DFT results

With PBE+U, we obtain for CoBiBa2O6 (I4/mmm) a density of 7.23 g cm⁻³.